{"formula": "reaction Pt(CH2CHCH2)2* → Pt(CH2CHCH2)* + CH2CHCH2* on Si-terminated PtSi(011) (axes b < a < c) precovered with 2.5 H per nm²", "case": "simulation cell of 1.58 nm² in the surface plane", "xc": "harmonic transition-state theory on r2SCAN+rVV10//rev-vdW-DF2", "remark": "the same calculation in rev-vdW-DF2 missed its lab check on clean surfaces' barriers; the saddle is mainly another motion than the bond's breaking; may be too fast, as any rise to the separated fragments isn't counted", "log10 of the forward rate constant in s⁻¹ at 200 °C": 8.8, "log10 of the forward rate constant in s⁻¹ at 300 °C": 9.6, "log10 of the forward rate constant in s⁻¹ at 400 °C": 10.3, "log10 of the reactive uptake coefficient at 300 °C, excluding site blocking by the layer": 0.0}
{"formula": "(CH3)2NNH2* → N(CH3)2* + NH2* on CH2CHCHCH2-precovered Ru(0001) (2.0 CH2CHCHCH2/nm²)", "case": "simulation cell of 1.02 nm² in the surface plane", "xc": "harmonic transition-state theory on RPBE//rev-vdW-DF2", "remark": "may be too fast, as any rise to the separated fragments isn't counted; the reactant is unbound in this method, so this means little", "log10 of the forward rate constant in s⁻¹ at 200 °C": 10.6, "log10 of the forward rate constant in s⁻¹ at 300 °C": 11.1, "log10 of the forward rate constant in s⁻¹ at 400 °C": 11.4}
{"formula": "the reaction AlH3(N(CH3)3)* → AlH2(N(CH3)3)* + H* on Al/Sc-terminated Al3Sc(111) precovered with 3.0 (Cp) per nm²", "case": "2.03 nm² cell", "xc": "harmonic transition-state theory on rev-vdW-DF2", "remark": "this method missed its lab check on clean surfaces' barriers; the surface itself rearranges; may include a further rebuilding of the surface; no saddle, as the path falls straight to the products; may be too fast, as any rise to the separated fragments isn't counted", "log10 of the forward rate constant in s⁻¹ at 200 °C": 11.4, "log10 of the forward rate constant in s⁻¹ at 300 °C": 11.5, "log10 of the forward rate constant in s⁻¹ at 400 °C": 11.6, "log10 of the reactive uptake coefficient at 300 °C, excluding site blocking by the layer": 0.0}
{"formula": "the reaction H2O2* → 2 OH* on Rh(111) precovered with 6.0 Cl per nm²", "case": "1.01 nm² cell", "xc": "harmonic transition-state theory on RPBE//rev-vdW-DF2", "remark": "an adsorbed state may be short-lived; the saddle has no imaginary mode on a rigid slab; the saddle is mainly another motion than the bond's breaking", "log10 of the forward rate constant in s⁻¹ at 200 °C": 9.7, "log10 of the forward rate constant in s⁻¹ at 300 °C": 10.0, "log10 of the forward rate constant in s⁻¹ at 400 °C": 10.1}
{"formula": "the reaction cyclo[CH2CH2CH2CH2CH]* → cyclo[CH2CH2CH2CHCH]* + H* on Al-terminated Ni2Al3(10-11)", "xc": "harmonic transition-state theory on r2SCAN+rVV10//rev-vdW-DF2", "remark": "the same calculation in rev-vdW-DF2 missed its lab check on barriers", "log10 of the forward rate constant in s⁻¹ at 200 °C": 1.8, "log10 of the forward rate constant in s⁻¹ at 300 °C": 3.8, "log10 of the forward rate constant in s⁻¹ at 400 °C": 5.2, "common logarithm of the rate constant of the back reaction in s⁻¹ per site, at 300 °C and unit coverages": 1.0}
{"formula": "decomposition of adsorbed SiCl3CH3 to adsorbed CH3 and adsorbed SiCl3 on the Co(0001) surface", "xc": "harmonic transition-state theory on rev-vdW-DF2", "remark": "this method missed its lab check on barriers; the path may rise further; only an estimate, as no saddle converged; further bonds break past the saddle", "log10 of the forward rate constant in s⁻¹ at 200 °C": 1.4, "log10 of the forward rate constant in s⁻¹ at 300 °C": 3.1, "log10 of the forward rate constant in s⁻¹ at 400 °C": 4.3, "common logarithm of the rate constant of the back reaction in s⁻¹ per site, at 300 °C and unit coverages": -3.7, "log10 γ at 300 °C, γ = reaction probability per gas-surface collision": -9.1}
{"formula": "the reaction Ir(Me-amd)(CO)2* → Ir(Me-amd)(CO)* + CO* on Ir(111) precovered with 5.6 CO per nm²", "case": "1.61 nm² cell, Me-amd: N,N'-dimethylacetamidinate", "xc": "harmonic transition-state theory on r2SCAN+rVV10//rev-vdW-DF2", "remark": "the same calculation in rev-vdW-DF2 missed its lab check on clean surfaces' barriers; the barrier may be too high, as the path starts above the reactants' lowest state; may be too fast, as any rise to the separated fragments isn't counted", "log10 of the forward rate constant in s⁻¹ at 200 °C": 10.2, "log10 of the forward rate constant in s⁻¹ at 300 °C": 10.7, "log10 of the forward rate constant in s⁻¹ at 400 °C": 11.1, "log10 of the reactive uptake coefficient at 300 °C, excluding site blocking by the layer": 0.0}
{"formula": "*CH3I → *CH3 + *I on the Co/Si-terminated CoSi2(110) facet", "xc": "harmonic transition-state theory on RPBE//rev-vdW-DF2", "log10 of the forward rate constant in s⁻¹ at 200 °C": 1.0, "log10 of the forward rate constant in s⁻¹ at 300 °C": 3.0, "log10 of the forward rate constant in s⁻¹ at 400 °C": 4.4, "common logarithm of the rate constant of the back reaction in s⁻¹ per site, at 300 °C and unit coverages": -4.8, "log10 γ at 300 °C, γ = reaction probability per gas-surface collision": -10.6}
{"formula": "reaction AlCpCl* → Al(Cp)* + Cl* on Al/Co-terminated CoAl(110)", "xc": "harmonic transition-state theory on rev-vdW-DF2", "remark": "this method missed its lab check on barriers; an adsorbate's ring lies on the surface, and has nearly left its metal", "log10 of the forward rate constant in s⁻¹ at 200 °C": 3.5, "log10 of the forward rate constant in s⁻¹ at 300 °C": 5.0, "log10 of the forward rate constant in s⁻¹ at 400 °C": 6.1}
{"formula": "the reaction Mo(CH2CHCH2)4* → Mo(CH2CHCH2)3* + CH2CHCH2* on Mo(110) precovered with 11.4 O per nm²", "case": "1.75 nm² cell", "xc": "harmonic transition-state theory on rev-vdW-DF2", "remark": "this method missed its lab check on clean surfaces' barriers; the layer has a lower arrangement that the search missed; may be too fast, as any rise to the separated fragments isn't counted", "log10 of the forward rate constant in s⁻¹ at 200 °C": -3.3, "log10 of the forward rate constant in s⁻¹ at 300 °C": -0.6, "log10 of the forward rate constant in s⁻¹ at 400 °C": 1.3, "log10 of the reactive uptake coefficient at 300 °C, excluding site blocking by the layer": -9.0}
{"formula": "cleavage of the ring–SiH3 bond in cyclo[CH(SiH3)CHCHCHCH]*, giving (Cp)* and SiH3*, on the (010) face of NiSi terminated by Ni/Si (axes b < a < c)", "xc": "harmonic transition-state theory on r2SCAN+rVV10//rev-vdW-DF2", "remark": "the same calculation in rev-vdW-DF2 missed its lab check on barriers", "log10 of the forward rate constant in s⁻¹ at 200 °C": -1.3, "log10 of the forward rate constant in s⁻¹ at 300 °C": 1.4, "log10 of the forward rate constant in s⁻¹ at 400 °C": 3.3, "log10 γ at 300 °C, γ = reaction probability per gas-surface collision": 0.0}
{"formula": "reaction Cu(P(CH3)3)(acac)* → Cu(CH3C(O)CHC(CH2)O)(P(CH3)3)* + H* on Al/Cu-terminated η2-CuAl(001) (axes b < c < a)", "case": "acac: acetylacetonate", "xc": "harmonic transition-state theory on rev-vdW-DF2", "remark": "this method missed its lab check on barriers", "log10 of the forward rate constant in s⁻¹ at 200 °C": 6.4, "log10 of the forward rate constant in s⁻¹ at 300 °C": 7.3, "log10 of the forward rate constant in s⁻¹ at 400 °C": 8.0, "log10 γ at 300 °C, γ = reaction probability per gas-surface collision": 0.0}